* Sr3NiAl3Ge2 in P31m, neutral Ge vacancy, 27-atom cell: r2SCAN+SOC mean density of states in a window of roughly ±0.4 eV centred on EF 0.399 states/eV per atom
* Na2 S3 U1 in #12, (010) facet, slab thickness = 5.9 Å: DFT-PBEsol mean NN distance 2.620 Å, geometric slab thickness excluding atomic radii 4.280 Å, shortest interatomic distance 2.489 Å
* O6 Sc1 Sr2 Ti1 in #225: OFR2 volume per atom 12.7 Å³/atom
* Mo2 Ta2 W3 in #12, titanium-on-tantalum substitution (Ti_Ta), on 1 of 8 sublattice sites: r2SCAN+rVV10+SOC substitution energy E_sub 0.22 eV
* Mo1 Pt4 Rh4 in #139, neutral rhodium-on-platinum antisite (Rh_Pt), 27-atom supercell: DFT-HSE06 mean density of states in a window of roughly ±0.4 eV centred on EF 0.710 states/eV per atom
* Al1 Ga1 S3 in #155, neutral aluminum-on-gallium antisite (Al_Ga), 40-atom supercell: DFT-HSE06 calculated max. energy gap near EF 2.397 eV, calculated HOMO-LUMO gap 2.397 eV
* Ag1 Al2 Cu1 Se8 Zn4 in #8: DFT-PBEsol E_f -0.58 eV/atom
* Hf2SiGeO8 in I-4m2: OFR2 orientationally averaged effective hole mass (harmonic average) 2.717 m0, energy relative to the composition-weighted average of HfSiO₄ and HfGeO₄ in their I41/amd forms 6.407 meV atom⁻¹
* P1 S2 Sc4 Si1, (100) film, with a thickness of about 10 Å: DFT-r2SCAN calculated band-gap energy 0.00 eV
* ordered In₀.₇₅Ga₀.₂₅N in #115, neutral nitrogen interstitial (Nᵢ), 32-atom supercell: DFT-r2SCAN maximum host-atom displacement Δr_max 0.729 Å
* Ag3 Pd1 in #194, neutral silver-on-palladium antisite (Ag_Pd), 24-atom supercell: r2SCAN+SOC mean density of states in a window of roughly ±0.4 eV centred on EF 0.240 states/eV per atom
* F6 Mn1 Ni1 in #148, (11-20) facet, slab thickness = 4.9 Å: DFT-r2SCAN surface energy σ 1.09 J m-2
* Se10 Sn1 Zr4 in #12: r2SCAN+D3(BJ) E_f -1.33 eV/atom
* Bi2 Br2 Ca2 Se3 Te1 in #8: DFT-r2SCAN E_f -1.33 eV/atom
* KNaLiAu3P2 in R3m: DFT-PBEsol density 6.892 g/cm³, mean NN distance 2.612 Å, cell parameter a 5.752 Å, length of lattice vector c 18.21 Å, mean bond length at the Na site for 14-fold coordination 3.322 Å, mean bond length at the Li site for 14-fold coordination 3.327 Å
* ordered SnS₁.₆Se₀.₄ in #164: r2SCAN+D3(BJ) cell parameter a 3.692 Å, length of lattice vector c 30.05 Å
* Ag3 As2 Ca3 P1 in #189: DFT-PBEsol volume per atom 20.1 Å³/atom
* antarcticite (CaH₁₂O₆Cl₂), neutral chlorine monovacancy (V_Cl), 42-atom supercell, elemental reference states: MACE-MPA-0+D3(BJ) (machine-learned potential) E_f 2.32 eV
* Rh3NiZn4 in P4/mmm, Au substituting for Ni, 1 in 4: optB86b-vdW mean density of states in a window of roughly ±0.4 eV centred on EF 0.590 states/eV per atom
* B1 F1 S1 in #11, selenium-on-sulfur substitution (Se_S), on 1 of 16 sublattice sites: HSE06+D3(BJ) calculated max. energy gap near EF 3.921 eV, calculated HOMO-LUMO gap 3.921 eV
* NiTeS in P3m1, sheet, 4 layers: MGGAC (remark: doubtful) workfunction 4.72 eV
* La3 Pd1 in #63, neutral palladium monovacancy (V_Pd), 24-atom simulation cell, Pd-rich chemical potentials: PET-MAD-S 1.6 (machine-learned potential) E_f 1.98 eV
* ordered Hf₀.₅Ti₀.₅FeIrGa in #115: PBEsol+DMFT max. long-lived d moment (PM state) 0.170 μB, largest instantaneous d-shell magnetic moment 1.681 μB
* Fe1 Mn6 Pt1 in #123, copper-on-manganese substitution (Cu_Mn) (next to 2 Fe, 8 Mn and 2 Pt), on 1 of 24 sublattice sites: DFT-PBEsol (remark: doubtful: the cells may be in different spin or electronic states, so their differences needn't come from the stated change) cell parameter a 3.581 Å, length of lattice vector c 7.090 Å, doped-site bond distance d_avg, averaged over the 12 nearest neighbours 2.548 Å, volume change per atom 0.463 %